| compound | space group | case | theory | remark | A_iso(²⁹Si) [MHz] | ²⁹Si anisotropic hyperfine parameter b (with A∥ = a + 2b) [MHz] |
|---|---|---|---|---|---|---|
| 4H-silicon carbide | - | Rh atom occupying a Si lattice site, 4H polytype, charge 0, spin 1/2, on the hexagonal site of Si, about Cs symmetry, nucleus: Si with 4 C at 1.86 to 1.88 Å, 3.12 Å from the atom with the most spin | PBEsol on HSE06 geometries | the isotropic part lacks core polarization | -19.9 | -1.27 |
| diamond cubic silicon | No. 227 | Au on a lattice site complexed with Se on a lattice site, charge +2, spin 1/2, about Cs symmetry, nucleus: Si with 4 Si at 2.34 to 2.37 Å, 6.08 Å from the atom with the most spin, mean of 2 alike | PBEsol on HSE06 geometries | the isotropic part lacks core polarization | -12.5 | -4.16 |